Calculated properties

monoclinic Cs$_{2}$SnBr$_{4}$Cl$_{2}$ (space group C2/m, No. 12) by r²SCAN+rVV10 -> average volume of cesium atoms by Bader partitioning 37.4 Å^3, average volume of tin atoms by Bader partitioning 13.8 Å^3, average volume of bromine atoms by Bader partitioning 36.6 Å^3, average volume of chlorine atoms by Bader partitioning 32.1 Å^3
V3Mn2Al3 (space group Immm) by r²SCAN -> electronic density of states at the Fermi level N(E$_{F}$) 0.43 per eV per atom
HfTi3Si4 (space group Pm) by r²SCAN -> ħω_p (intraband, unscreened) 2.53 eV, lowest plasmon energy 18.78 eV, opaque-surface solar absorptance α$_{sol}$ 46 %, visible light transmittance of a 10 nm film 27 %, width of the hyperbolic region 0.00 eV, interband ε$_{2}$ averaged over 800–2500 nm 40
BaDy2O4 (space group Pnma) by r²SCAN -> average volume of barium atoms by Bader partitioning 22.2 Å^3, average volume of dysprosium atoms by Bader partitioning 13.6 Å^3, average volume of oxygen atoms by Bader partitioning 14.8 Å^3
tetragonal SrCaSn$_{6}$ (space group P4/mmm, No. 123) by r²SCAN -> shear modulus 26.1 GPa, E 66.2 GPa, Poisson's ratio ν 0.27, crystallographic density D$_{x}$ 6.33 g cm⁻³, bulk modulus 47.2 GPa, universal elastic anisotropy (A$_{U}$) 0.08
orthorhombic InBF$_{4}$ (space group Pnma, No. 62) by GW (G₀W₀@r²SCAN) -> computed E$_{gap}$ 7.79 eV
monoclinic PdGeS$_{3}$ (space group C2/m, No. 12) by r²SCAN+rVV10 -> electron effective mass 0.54 m_0
monoclinic AgSb$_{2}$O$_{6}$ (space group C2/m, No. 12) by r²SCAN -> E(VB) − E(VB−1) in the spin channel of the valence-band maximum 0.21 eV